Simulation summary

We ran DFT-LDA on a neutral vacancy on the Se sublattice (V_Se) in ClSbSe (space group P2₁/m) (24-site supercell, all Δμ = 0 relative to the elemental phases) and found that its defect formation energy is 1.24 eV.

We ran TM on Te-site Be (Be_Te) in beta-tellurium trioxide (substitution level 1/8) and found that its net spin moment of the cell is 4 μB and its largest spin moment on one atom is 0.503 μB.

We ran DFT (r2SCAN) on Ti-site Nb (Nb_Ti) in IrTiZn₂ (space group F4̄3m) (substitution level 1/8) and found that its density of states within about 0.4 eV of the Fermi level is 0.603 states/eV per atom.

We ran hybrid DFT (HSE06) on a Co₃NiPt₄(100) slab (space group I4/mmm) (5.7 Å thick layer) (remark: doubtful: it includes the strain energy of another functional's geometry) and found that its surface energy is 1.86 J/m2.

We ran hybrid DFT (HSE06) on GeMoSi (space group P4/mmm) and found that its density of states within about 0.2 eV of the Fermi level is 0.050 states/eV per atom.

We ran AM05 on Zn-site Hg (Hg_Zn) in chalcopyrite zinc silicon arsenide (space group I4̄2d) (substitution level 1/16) (remark: doubtful: it includes the strain energy of another functional's geometry) and found that its substitution energy is 0.36 eV.

We ran hybrid DFT (HSE06) on an Ir₅Rh₄(001) slab (space group I4/mmm) (5.7 Å thick layer) (remark: doubtful) and found that its density of states within about 0.2 eV of the Fermi level is 0.872 states/eV per atom.

We ran hybrid DFT (HSE06) on a neutral vacancy on the Ga sublattice (V_Ga) (site 1 of 3) in Ga₄IrNi₃Y₂ (space group P4̄m2) (30-site supercell, all Δμ = 0 relative to the elemental phases) (remark: doubtful: it includes the strain energy of another functional's geometry) and found that its defect formation energy is 1.71 eV.

When the (11-20) surface of NaO (space group P63/mmc) (3.7 Å film) is calculated with hybrid DFT (HSE06) (remark: doubtful: two programs disagree under PBEsol), the electron affinity is 0.87 eV.

When Na5BrI4 (space group I4/mmm) is calculated with DFT (r2SCAN), the energy of formation is -1.65 eV/atom.

We ran MACE-MPA-0+D3(BJ) (machine-learned potential) on Cs2MgBrCl3 (space group Immm) and found that its volume is 33.0 Å³/atom.

When an AlRu₂W(110) slab (space group Fm3̄m) (8.6 Å thick layer) is calculated with BLYP, the density of states within about 0.2 eV of the Fermi level is 0.665 states/eV per atom.

When Fe substituting for B in w-BN (space group P63mc) (1 in 36) is calculated with DFT (r2SCAN), the net spin moment of the cell is 5 μB and the largest spin moment on one atom is 3.483 μB.

When the (010) surface of Ga2O3 (space group Pbcn) (7.5 Å film) is calculated with TM, the electron affinity is 5.44 eV. Experiment gives Ga2O3 (C2/m) an electron affinity of 4 eV.

We ran HSEsol on the (110) surface of YCuSi3 (space group P2/m) (8.4 Å film) (remark: doubtful: it includes the strain energy of another functional's geometry) and found that its surface energy is 1.12 J/m2.

We ran DFT (r2SCAN) on Se-site I (I_Se) (site 2 of 4) in Mo₃Se₈Ti (space group P6̄m2) (substitution level 1/24) and found that its density of states within about 0.4 eV of the Fermi level is 0.298 states/eV per atom.

We ran DFT (r2SCAN) on the neutral Mn self-interstitial (Mnᵢ) in MgMnO₆Te (space group P312) (supercell size: 27 atoms) (remark: not the ground state) and found that its theoretical widest gap near the Fermi level is 0.868 eV and its theoretical gap between filled and empty levels is 0.000 eV.

When a neutral vacancy on the Se sublattice (V_Se) in BiCu₂InSe₄ (space group I4̄2m) (supercell size: 32 atoms) is calculated with hybrid DFT (HSE06), the theoretical widest gap near the Fermi level is 0.823 eV and the theoretical gap between filled and empty levels is 0.823 eV.

We ran PET-OMAD-S (machine-learned potential) on Pd-site Cu (Cu_Pd) in BCaPdPt₃ (space group P6/mmm) (substitution level 1/6) and found that its substitution energy is 0.11 eV.

When the (010) surface of Ir3B2 (space group Fdd2) (9.0 Å film) is calculated with r2SCAN+SOC, the work function is 5.25 eV.

We ran hybrid DFT (HSE06) on Zn-site Hg (Hg_Zn) in silver tetraiodozincate (space group Pmn2₁) (substitution level 1/4) and found that its lattice constant a is 9.292 Å, its lattice constant b is 7.794 Å, its lattice constant c is 7.448 Å, its mean distance from the doped site to its 4 nearest neighbours is 2.823 Å and its change in volume per atom is 1.356 %.

When a Ca₃Ga₂Ge₄(010) slab (space group C2/m) (4.1 Å thick layer) is calculated with hybrid DFT (HSE06), the theoretical band gap is 0.32 eV.

We ran DFT (r2SCAN) on Ge-site Sn (Sn_Ge) in Co₇Ge₆Zr₄ (space group Im3̄m) (substitution level 1/12) and found that its lattice constant a is 7.864 Å, its mean distance from the doped site to its 5 nearest neighbours is 2.555 Å and its change in volume per atom is 1.474 %.

We ran DFT (r2SCAN) on a sheet of HfSbSe4 (space group C2/m) (1 layer) and found that its density of states within about 0.2 eV of the Fermi level is 0.341 states/eV per atom.

We ran DFT (r2SCAN) on the (10-10) surface of Hf6PdGa2 (space group P-62m) (6.7 Å film) and found that its surface energy is 2.08 J/m2.

We ran hybrid DFT (HSE06) on a BiSc₂Se(101̄0) slab (space group R3̄m) (6.9 Å thick layer) (remark: doubtful: it includes the strain energy of another functional's geometry) and found that its surface energy is 0.65 J/m2.

When an Au₂In₇Sr₃(100) slab (space group C2/m) (10.0 Å thick layer) is calculated with hybrid DFT (HSE06), the density of states within about 0.2 eV of the Fermi level is 0.430 states/eV per atom.

We ran hybrid DFT (HSE06) on a fluorite-type platinum dialuminide(311) slab (14.2 Å thick layer) and found that its density of states within about 0.2 eV of the Fermi level is 0.365 states/eV per atom.

We ran DFT (PBEsol) on a neutral vacancy on the Al sublattice (V_Al) in strontium aluminum niobate (space group I4/m) (supercell size: 40 atoms) and found that its mean outward shift of the defect site's first shell of neighbours is 0.090 Å and its largest shift of a host atom is 0.152 Å.

When Cu₄P₈SiSn₃ (space group C2) is calculated with DFT (PBEsol), the energy of formation is -0.04 eV/atom.

We ran hybrid DFT (HSE06) on a silver selenate(001) slab (space group Fddd) (6.3 Å thick layer) and found that its theoretical band gap is 3.12 eV.

We ran TPSS on Cs-site Sr (Sr_Cs) in Cs₂H₆InNa (space group Fm3̄m) (substitution level 1/8) (remark: doubtful) and found that its net spin moment of the cell is 0.001 μB and its largest spin moment on one atom is 0.000 μB.